First-principles data

According to r2SCAN, an O atom (bonded to 2 In, 1 Ga and 1 Zn; to 1 In, 1 Ga and 1 Zn without the defect; 2.44 Å from the defect) at interstitial H (charge -1; as H on metal; nearest metals In at 1.8 Å, Zn at 1.9 Å, Zn at 2.1 Å, Zn at 2.3 Å and In at 3.2 Å) in amorphous InGaZnO4 (cooled at 3 K/ps) (remark: such values missed their lab check; a learned potential made the glass; usually not the lowest form at this charge; includes a lasting rearrangement of the glass) has a C_Q(¹⁷O) of 3.97 MHz and an asymmetry parameter of the nuclear quadrupole interaction of 0.85.